According to DD-PBE0 on HSE06 geometries, the complex formed by a Zr atom occupying an Al lattice site and a F atom occupying an O lattice site in α-Al₂O₃ in R3̄c, rhombohedral (charge +1, spin 1/2, about C1 symmetry, nucleus: Al with 5 O at 1.76 to 2.00 Å, 2.9 Å from the atom with the most spin) (remark: the isotropic part lacks core polarization) has a ²⁷Al isotropic hyperfine coupling constant of 8.32 MHz and a ²⁷Al dipolar hyperfine coupling b (A_∥ = a_iso + 2b) of 3.58 MHz.